Simulation summary

We ran r2SCAN+rVV10 on CF2 adsorbed on α-cristobalite SiO2(101) with 4.9 NH2 per nm² (coverage 0.61 per nm², reacted: CH2NF2 (with NH2 from the surface, on Si)) (remark: not checked against measurements; the surface is metastable, as it has a lower form; other products may be lower) and found that its energy change on reactive adsorption of the gas-phase molecule (negative if exothermic) is -2.09 eV. When the recoil ejection of SiF from the surface of chlorine-terminated silicon (111) surface (one Cl per topmost atom) after replacing 2.6 chlorine atoms per square nanometer with fluorine (COM kick to SiF along the outward normal, 3 Si-Si bonds to slab, group's Si at depth 2.06 Å from topmost atom, A$_{cell}$ = 1.15 nm², T = 0 K) is calculated with r2SCAN (remark: on a coarse k-mesh that may miss the band edges), the calculated slab band gap before the recoil is 1.36 eV. When CH2 adsorbed on Ru(0001) precovered with 1.9 chd per nm² (1.59 nm² cell, chd: 1,3-cyclohexadiene) is calculated with r2SCAN+rVV10//rev-vdW-DF2 (remark: the same calculation in rev-vdW-DF2 missed its lab check on clean surfaces), the E$_{form}$ using CH$_4$ gas and H$_2$ gas as references is 0.51 eV. When the cleavage of the Zr–O bond by HF in water for the ZrF$_3$-OZr(OH)$_3$ cluster model of ZrO$_2$ (explicit solvation by 3 further H2O, 1 mol dm⁻³ etchant, mechanism in which the metal first coordinates the new ligand) is calculated with PBE0-D3(BJ)/SMD//B3LYP-D4 (remark: this method missed its lab check; includes the metal's uptake of water; the metal may hold too few waters; forms with a further bridge, which can be much lower, were left out), the ΔG‡(TS1) vs. separated reactants (Zr–F formation + H transfer, 25 °C) is -51.4 kJ/mol, the relative Gibbs energy of intermediate 1 (bond intact, new group other than H2O on the metal center, 25 °C, separated reactants = 0) is -110.5 kJ/mol, the Gibbs free energy of TS2 (2 H transfers) relative to the separated reactants at 25 °C is -59.9 kJ/mol, the relative free energy of the bond-intact second intermediate bearing a new non-aqua ligand on the metal (25 °C, sum of isolated reactants set to zero) is -115.7 kJ/mol and the Gibbs free energy of TS3 (Zr-O bond cleavage) relative to the separated reactants at 25 °C is -65.7 kJ/mol. We ran optB88-vdW//rev-vdW-DF2 on Si$_2$H$_6$* on I-precovered Mo(321), 6.3 I nm⁻² (slab area 1.11 × 10⁻¹⁴ cm² per cell) (remark: the same calculation in rev-vdW-DF2 missed its lab check on clean surfaces; the layer rearranges into a higher form than its reference, and a lower one may exist; an adsorbate has partly split; an adsorbed state may be short-lived; it may split as it lands) and found that its adsorbate binding energy (negative = attractive) is -1.25 eV and its ΔE$_{ads}$ relative to the clean surface (positive = weaker adsorption) is 1.28 eV. When the cadmium–beryllium complex (Cd$_{Ga}$–Be$_{i}$) in wurtzite gallium mononitride (charge +1, C1 but nearly Cs symmetry, local vibrational mode: the highest of 7, mainly a stretch of N-Be) is calculated with HSE06 at r2SCAN's lattice, the harmonic vibrational frequency is 967 cm⁻¹. We ran r2SCAN on r2SCAN+rVV10 geometries on a freestanding Hf$_{0.5}$Zr$_{0.5}$O$_2$ membrane with (101) faces and 8 cation layers, derived from the polar oIII polymorph (Pca2_1) (c polar axis, Hf and Zr ordered in alternate planes, +3% biaxial in-plane strain, 1 pairs of OH⁻ (positive face) and H⁺ (negative face) per 39 Å² cell) (remark: not checked against measurements; includes the effect of the field from its faces' net charge; the bare film is only metastable) and found that its ΔE per surface charge pair added by H$_2$O uptake, vs. the bare slab (negative if favorable) is -2.513 eV. When the gas-phase oxidative addition Ir(CH2CHCH2)(CO)2 + HI → IrH(CH2CHCH2)I(CO)2 is calculated with PW6B95-D3(BJ)//ωB97X-D3(BJ) (remark: the same calculation in ωB97M-V missed its lab check on activation energies), the enthalpic barrier at 298 K from infinitely separated reactants along the singlet reaction path is -18.1 kJ/mol. When H$_2$O adsorbed on the Ir(111) surface precovered with 2.9 × 10^14 CH$_2$CHCH$_2$/cm² (slab area 1.03 × 10⁻¹⁴ cm² per cell) is calculated with RPBE//rev-vdW-DF2 (remark: the same calculation in rev-vdW-DF2 missed its lab check on clean surfaces; it binds differently on the clean surface), the ΔE$_{ads}$ relative to the clean surface (positive = weaker adsorption) is 0.15 eV. When gaseous SbH2(NHtBu) (name: (tert-butylamido)dihydridoantimony) is calculated with B2GP-PLYP-D3(BJ)//ωB97X-D3(BJ) (remark: not checked against measurements), the ionization energy without geometry relaxation is 8.51 eV. We ran r2SCAN+rVV10 on the band of the O-H stretch of OH bonded to two Al (the lower in wavenumber of 2 such; one mode per cell) at the reacting site before the step Ru(chd)(CO)3 → Ru(chd)(CO)2* + CO (chd = 1,3-cyclohexadiene) on hydroxylated α-Al$_2$O$_3$(0001) (15.3 bridging OH/nm²) (computational cell 1.4 nm² in area) and found that its d$_{avg}$ of the bonds involved in the stretching mode is 0.961 angstrom and its bond-projected interatomic force constant in Cartesian coordinates is 49.2 eV/Å². When HF adsorbed on Si-terminated IrSi(011) (axes b < a < c) carrying 5.1 preadsorbed F per nm² (slab area 1.57 × 10⁻¹⁴ cm² per cell) is calculated with r2SCAN+rVV10//rev-vdW-DF2 (remark: the same calculation in rev-vdW-DF2 missed its lab check on clean surfaces), the adsorbate binding energy (negative = attractive) is -0.39 eV and the ΔE$_{ads}$ relative to the clean surface (positive = weaker adsorption) is 0.00 eV.